DFT results

With r²SCAN + transition-state theory with a kT/h prefactor, we obtain for an O vacancy near the Al$_{2}$O$_{3}$/As-terminated GaAs(001) interface (1.8 Å into the amorphous Al2O3 from interface 1, the upper As-terminated (001) face of GaAs against Al2O3, total charge +1, reaction: H in the O vacancy → the vacancy + H on a nearby anion) (remark: one path at one site in one model; not checked against measurements) a log10 of the zero-point-corrected forward rate per second (at 125 °C) of -11.6, a log10 of the zero-point-corrected forward rate per second (at 400 °C) of -1.4, a log10 of the zero-point-corrected reverse rate per second (at 125 °C) of 4.6 and a log10 of the zero-point-corrected reverse rate per second (at 400 °C) of 8.3. Calculations on a Si dangling bond (backed by two Si and one Ge, a model of the Pb1 centre) near the interface of SiO$_{2}$ on strained Si$_{0.75}$Ge$_{0.25}$(001), lattice-matched in-plane to Si (1.0 Å into the Si0.75Ge0.25 from interface 1, total charge 0, reaction: Si-H + H2O → Si-OH + H2) with r²SCAN + transition-state theory with a kT/h prefactor (remark: one path at one site in one model; not checked against measurements) yield a log10 of the zero-point-corrected forward rate per second (at 125 °C) of -11.5 and a log10 of the zero-point-corrected forward rate per second (at 400 °C) of -1.3. Calculations on oxygen vacancy (V_O) in the vicinity of the Si$_{4}$O$_{5}$N$_{2}$/Si(001) interface (1.9 Å into the amorphous Si4O5N2 from interface 1, total charge +1, reaction: Si-H-Si → Si-Si + H on a nearby anion) with r²SCAN + transition-state theory with a kT/h prefactor (remark: one path at one site in one model; not checked against measurements) yield a log10 of the zero-point-corrected forward rate per second (at 125 °C) of -10.0, a log10 of the zero-point-corrected forward rate per second (at 400 °C) of -0.4, a log10 of the zero-point-corrected reverse rate per second (at 125 °C) of -14.5 and a log10 of the zero-point-corrected reverse rate per second (at 400 °C) of -3.1. With HISS + transition-state theory with a kT/h prefactor, we obtain for O vacancy near the amorphous Al$_{2}$O$_{3}$/amorphous InGaZnO$_{4}$ interface (0.7 Å into the amorphous InGaZnO4 from interface 2, total charge +2, reaction: H in the O vacancy + H on a nearby anion → the vacancy + H2) (remark: one path at one site in one model; may include a change elsewhere in the stack; not checked against measurements) a log10 of the zero-point-corrected forward rate per second (at 125 °C) of -2.0, a log10 of the zero-point-corrected forward rate per second (at 400 °C) of 4.3, a log10 of the zero-point-corrected reverse rate per second (at 125 °C) of 8.7 and a log10 of the zero-point-corrected reverse rate per second (at 400 °C) of 10.6. Calculations on a Si dangling bond with mixed back-bonding (two O, one Si) near SiO$_{2}$-covered Si(110) (1.4 Å into the amorphous SiO2 from interface 1, total charge 0, reaction: Si-H → bare Si + H in a nearby bond) with RPBE + transition-state theory with a kT/h prefactor (remark: one path at one site in one model; the bonds that change differ from those named; a lower spin state wasn't relaxed; the same calculation in HSE06 missed its lab check) yield a log10 of the zero-point-corrected forward rate per second (at 125 °C) of -23.9, a log10 of the zero-point-corrected forward rate per second (at 400 °C) of -8.6, a log10 of the zero-point-corrected reverse rate per second (at 125 °C) of 4.9 and a log10 of the zero-point-corrected reverse rate per second (at 400 °C) of 8.4. With LC-ωPBE + transition-state theory with a kT/h prefactor, we obtain for a near-interface Si dangling-bond defect (two Ge neighbors, one O neighbor) in HfO$_{2}$/SiO$_{2}$/strained Si$_{0.75}$Ge$_{0.25}$(001) (lattice-matched in plane to Si) (0.4 Å into the Si0.75Ge0.25 from interface 4, the lower (001) face of Si0.75Ge0.25 against SiO2, total charge 0, reaction: among the atoms of Si• + H2S, a step that breaks Hf-S and forms Si-S and Hf-H) (remark: one path at one site in one model; a more direct path may be much lower; not checked against measurements) a log10 of the zero-point-corrected forward rate per second (at 125 °C) of 2.2, a log10 of the zero-point-corrected forward rate per second (at 400 °C) of 6.8, a log10 of the zero-point-corrected reverse rate per second (at 125 °C) of 8.3 and a log10 of the zero-point-corrected reverse rate per second (at 400 °C) of 10.4. With RPBE + transition-state theory with a kT/h prefactor, we obtain for a Si dangling bond (three O back bonds) near the interface of SiO$_{2}$ with the polar faces of 4H-SiC (4.6 Å into the amorphous SiO2 from interface 1, the Si face, (0001), of 4H-SiC against SiO2, total charge 0, reaction: Si-F + H2O → Si-OH + HF) (remark: one path at one site in one model; a higher saddle may be missing; not checked against measurements) a log10 of the zero-point-corrected forward rate per second (at 125 °C) of -5.4, a log10 of the zero-point-corrected forward rate per second (at 400 °C) of 2.3, a log10 of the zero-point-corrected reverse rate per second (at 125 °C) of -3.2 and a log10 of the zero-point-corrected reverse rate per second (at 400 °C) of 3.6. Calculations on a dangling bond on an N atom bonded to three Ga, near SiO$_{2}$/polar-GaN interfaces (0.9 Å into the GaN from interface 2, the N face, (000-1), of GaN against SiO2, total charge +1, reaction: N-H + H on an anion → bare N + H2) with HISS + transition-state theory with a kT/h prefactor (remark: one path at one site in one model; more than one step, with one saddle converged; the reactants have a lower arrangement; a lower spin state wasn't relaxed; not checked against measurements) yield a log10 of the zero-point-corrected forward rate per second (at 125 °C) of -58.1 and a log10 of the zero-point-corrected forward rate per second (at 400 °C) of -28.8.